cobalt pyrovanadate (Co$_{2}$V$_{2}$O$_{7}$) (space group C2/c); PET-OMat-S (machine-learned potential); bulk modulus: 79 GPa